Computed values

orthorhombic HfO2 (Pca2_1, No. 29), Y incorporated on the Hf sublattice next to Zr incorporated on the Hf sublattice, charge +1, spin 1, about C1 symmetry, nucleus: Hf with 7 O at 2.02 to 2.18 Å, 2.18 Å from the atom with the most spin by hybrid DFT (HSE06) (remark: the electron may be partly the host's own) -> Voronoi spin population of the atom -0.025 electrons, s-projected spin magnetization within the atom's PAW sphere -0.001 electrons, p-orbital spin population in the atom's PAW sphere -0.001 electrons, d-orbital spin population in the atom's PAW sphere -0.023 electrons
4H-SiC, Al incorporated on the Si sublattice next to a F interstitial, 4H polytype, charge -1, spin 1/2, on the hexagonal site of Si, about C1 symmetry, nucleus: C with 3 Si at 1.83 to 1.90 Å, with the most spin by r2SCAN on HSE06 geometries (remark: this charge is never the stable one) -> Voronoi spin population of the atom 0.606 electrons
diamond cubic Si (Fd-3m), Bi on Si's site next to C on Si's site, charge 0, spin 1/2, about C3v symmetry, nucleus: Si with 4 Si at 2.35 to 2.36 Å, 8.14 Å from the atom with the most spin, mean of 3 alike by hybrid DFT (HSE06) -> Voronoi spin population of the atom 0.015 electrons, s-projected spin magnetization within the atom's PAW sphere 0.002 electrons, p-orbital spin population in the atom's PAW sphere 0.003 electrons, d-orbital spin population in the atom's PAW sphere 0.001 electrons
corundum (Al2O3), Ta incorporated on the Al sublattice, charge 0, spin 1, about C3 symmetry, nucleus: Ta with 6 O at 2.04 to 2.12 Å, part of the defect and with the most spin by hybrid DFT (HSE06) -> Voronoi spin population of the atom 1.410 electrons, s-projected spin magnetization within the atom's PAW sphere 0.154 electrons, p-orbital spin population in the atom's PAW sphere 0.002 electrons, d-orbital spin population in the atom's PAW sphere 1.419 electrons, f-projected spin magnetization within the atom's PAW sphere 0.001 electrons
hexagonal La2O3 (P-3m1), Cu on La's site, charge -1, spin 1/2, about Cs symmetry, nucleus: La with 7 O at 2.34 to 2.94 Å, 5.01 Å from the atom with the most spin by r2SCAN on HSE06 geometries -> Voronoi spin population of the atom 0.004 electrons
HfSiO4 (I41/amd), Ti on Hf's site next to a vacancy of Si, charge -1, spin 1/2, about C2v symmetry, nucleus: Ti with 6 O at 1.75 to 2.37 Å, part of the defect, 3.43 Å from the atom with the most spin by hybrid DFT (HSE06) -> Voronoi spin population of the atom 0.000 electrons
rutile SnO2 (P42/mnm), N on O's site next to Zn on Sn's site, charge 0, spin 1/2, about C1 symmetry, nucleus: Sn with 5 O at 2.02 to 2.11 Å and 1 N at 2.16 Å, 2.16 Å from the atom with the most spin by PBEsol on HSE06 geometries -> Voronoi spin population of the atom -0.003 electrons